Computed values

| compound | system | theory | remark | sum of the lowest formation energy and the long-range migration barrier, charge +2 [eV] |
|---|---|---|---|---|
| O-vacancy defect in low-density a-InGaZnO4 (4.75 g cm⁻³) | sample-averaged, E_F = CBM, ½O2 reference | DD-PBE0 | a learned potential made the glass; not checked against measurements | 5.78 |